First-principles data

K₂BaThTe₄ (potassium barium thorium telluride) (space group P2/m); r2SCAN+rVV10; valence-band separation E_v1 − E_v2 0.10 eV
Mg₅SnO₁₀B₂ (space group C2/m); r²SCAN; valence-band separation E_v1 − E_v2 0.01 eV
sodium yttrium bromide (space group P2₁/c); r2SCAN+rVV10; valence-band separation E_v1 − E_v2 0.01 eV
sodium hexachlorohafnate (space group R3̄); r2SCAN+rVV10; valence-band separation E_v1 − E_v2 0.15 eV
BaBi2B4O10 (space group P21/c); r²SCAN; valence-band separation E_v1 − E_v2 0.00 eV
PmCu₃S₃ (promethium copper sulfide) (space group R3̄); r²SCAN; valence-band separation E_v1 − E_v2 0.00 eV
CdTiS₃O₁₂ (space group R3c); r²SCAN; valence-band separation E_v1 − E_v2 0.00 eV
Pb₂Rb₂Si₂O₇ (space group P3̄m1); r²SCAN; valence-band separation E_v1 − E_v2 0.00 eV
W₃Se₄S₂ (space group P6̄m2); r2SCAN+rVV10; valence-band separation E_v1 − E_v2 0.14 eV
GaHgTeCl (space group P3m1); r2SCAN+rVV10; valence-band separation E_v1 − E_v2 1.20 eV
La₂BiF₁₁ (lanthanum bismuth fluoride) (space group Ibam); r²SCAN; valence-band separation E_v1 − E_v2 0.00 eV
CsPaV2O8 (space group P-3m1); r²SCAN; valence-band separation E_v1 − E_v2 0.00 eV
Sr₂SnF₈ (strontium tin fluoride) (space group C2/m); r²SCAN; valence-band separation E_v1 − E_v2 0.04 eV
KFrPo₂ (space group P6̄m2); r2SCAN+rVV10; valence-band separation E_v1 − E_v2 0.00 eV
HgCsHF₆ (space group Cm); r²SCAN; valence-band separation E_v1 − E_v2 0.52 eV
CaNTe (space group P21/c); r2SCAN+rVV10; valence-band separation E_v1 − E_v2 0.02 eV
Ag₃InGa₈Se₁₄ (silver indium gallium selenide) (space group Cm); r2SCAN+rVV10; valence-band separation E_v1 − E_v2 0.10 eV
C6H14N4 (space group C2/c); r2SCAN+rVV10; valence-band separation E_v1 − E_v2 0.01 eV
Cs2Hg6S7 (space group P42nm); r2SCAN+rVV10; valence-band separation E_v1 − E_v2 0.00 eV
α-lead(II) orthovanadate; r²SCAN; valence-band separation E_v1 − E_v2 0.61 eV
CsBiMgTe3 (space group P21/m); r2SCAN+rVV10; valence-band separation E_v1 − E_v2 0.12 eV
K₂Na₄BiSb (potassium sodium bismuth antimonide) (space group P6̄m2); r2SCAN+rVV10; valence-band separation E_v1 − E_v2 0.00 eV
RaPH (space group R3m); r2SCAN+rVV10; valence-band separation E_v1 − E_v2 0.00 eV
Hg₂Zn₂O₂(SO₄)₂·H₂O (space group Pbcm); r²SCAN; valence-band separation E_v1 − E_v2 0.00 eV
Na₂RaCl₄ (sodium radium chloride) (space group Cmcm); r2SCAN+rVV10; valence-band separation E_v1 − E_v2 0.00 eV
HgRh2Se4 (space group Fd-3m); r²SCAN; valence-band separation E_v1 − E_v2 0.00 eV
Na5GaGe2 (space group P21/m); r²SCAN; valence-band separation E_v1 − E_v2 0.00 eV
Fr₂SbCl₅ (space group I4mm); r2SCAN+rVV10; valence-band separation E_v1 − E_v2 0.98 eV
YRhO₃ (yttrium rhodium oxide) (space group C2/c); r²SCAN; valence-band separation E_v1 − E_v2 0.01 eV
RbBeCl3 (space group Cmc21); r2SCAN+rVV10; valence-band separation E_v1 − E_v2 0.00 eV
C12H14ClN5O2S (space group P-1); r2SCAN+rVV10; valence-band separation E_v1 − E_v2 0.00 eV
CaHClF₂ (space group P2₁/m); r²SCAN; valence-band separation E_v1 − E_v2 0.00 eV